α-oxygen (O): theory against experiment

Density: experiment: 1538 kg/m³, or 1.538 g/cm³ (α) | calculated: HSE06+D3 1.407 g/cm³; rVV10 1.537 g/cm³